Calculated properties

Mg2Cu on SiGe(110) was studied in r2SCAN with HSE06 band edges (remark: this method failed its lab check), where its electron barrier height equals 0.67 eV and its hole barrier height equals 0.36 eV. Within HSE06, tetragonal ZnSnAs2 (110)/cubic GaAs (110) (remark: not checked against measurements) is found to have a band offset VBM(ZnSnAs2) − VBM(GaAs) of 0.11 eV and a band offset CBM(ZnSnAs2) − CBM(GaAs) of -0.57 eV.